First-principles data

* LaSbO4 in P21/c, Sb on La's site: r²SCAN with HSE06 band edges (remark: further charges may be stable) zero-phonon line for electron capture in charge state +2 2.50 eV, Franck–Condon relaxation energy on electron trapping by the +2 charge state 1.37 eV, mean phonon energy ħω for electron capture at q = +2 45 meV, lower-bound Huang-Rhys factor for capture of an electron by the defect with charge +2 30.2, classical energy barrier to non-radiative electron capture by the defect in charge state +2 0.23 eV, peak emission energy Eem for electron capture at charge +2 (if radiative) 1.13 eV